We ran r2SCAN + spin-orbit coupling on C3 O9 Rb2 Sr2 in I213 and found that its magnitude of the valence-band spin splitting is 0.00 meV and its spin-orbit-induced spin splitting in the conduction band is 0.00 meV.